Computed values

With HSE06, we obtain for SnAgTi (space group No. 194) a N(E) within ~0.2 eV of E_F of 0.558 states/eV per atom.
With LDA, we obtain for Au6Cu (space group P4/mmm) a N(E) within ~0.2 eV of E_F of 0.281 states/eV per atom.
With GFN1-xTB (tight binding), we obtain for SnSi₈C (space group No. 160) a N(E) within ~0.2 eV of E_F of 0.162 states/eV per atom.
Calculations on WRuTiN₃ (space group No. 174) with MS-B86bl yield a N(E) within ~0.2 eV of E_F of 0.453 states/eV per atom.
With HSE06, we obtain for Ag5Y (space group P4/mmm) (on the lattice of Mg5Y) a N(E) within ~0.2 eV of E_F of 0.385 states/eV per atom.
With LAK, we obtain for PtIn4 (space group Pm-3m) a N(E) within ~0.2 eV of E_F of 0.514 states/eV per atom.
With SCAN+rVV10, we obtain for CuPd (space group P-6m2) a N(E) within ~0.2 eV of E_F of 0.448 states/eV per atom and an avg. Fermi velocity v_F of 6.553 10⁵ m/s.
Calculations on W₃Ta₂Nb (space group No. 38) with AM05 yield a N(E) within ~0.2 eV of E_F of 0.709 states/eV per atom.
With HSE06, we obtain for Y2PtZn (space group P4/mmm) a N(E) within ~0.2 eV of E_F of 0.434 states/eV per atom, an avg. Fermi velocity v_F of 5.993 10⁵ m/s, a Voigt–Reuss–Hill shear modulus of 39.30 GPa, a polycrystalline Young's modulus (Hill) of 101.4 GPa, an elastic tensor component C11 of 138.5 GPa and an elastic tensor component C12 of 65.99 GPa.
Calculations on Al₂Au₂CaSr (space group No. 164) with r²SCAN yield a N(E) within ~0.2 eV of E_F of 0.557 states/eV per atom, a polarization-averaged intraband plasma energy of 4.934 eV, an in-plane Drude plasma frequency of 5.614 eV, a c-axis Drude plasma frequency of 3.160 eV, a direction-averaged ρλ of 14.30 10⁻¹⁶ Ω m² and an in-plane ρ_0 × λ (⊥ c) of 11.41 10⁻¹⁶ Ω m².
Calculations on AlGa₂N₂Sb (space group No. 8) with HISS+SOC yield a N(E) within ~0.2 eV of E_F of 0.160 states/eV per atom.
With optB88-vdW, we obtain for Ta2NbWRu2 (space group Cmmm) (+1.5% uniaxial strain along [001]) a N(E) within ~0.2 eV of E_F of 0.701 states/eV per atom.
Calculations on γ-MoC (biaxially strained by +3% in the (101̄0) plane, cell otherwise fixed) with AM05 yield a N(E) within ~0.2 eV of E_F of 0.233 states/eV per atom and an avg. Fermi velocity v_F of 5.102 10⁵ m/s.
With PBEsol, we obtain for MoW₂GeC₄ (space group No. 156) (ε_biax = +0.5% in the (112̄0) plane) a N(E) within ~0.2 eV of E_F of 0.494 states/eV per atom, a strain-induced change in total energy of 0.622 meV/atom and a ⟨σ_∥⟩ (tension positive) of 1.698 GPa.
With LDA, we obtain for Ti2Si (space group P-62m) a N(E) within ~0.2 eV of E_F of 0.580 states/eV per atom.
Calculations on Au₅AgPt₂ (space group No. 139) (-1% [110] uniaxial strain) with TM yield a N(E) within ~0.2 eV of E_F of 0.413 states/eV per atom, a strain-induced change in total energy of 0.246 meV/atom and a uniaxial stress (+ tensile, − compressive) of -0.464 GPa.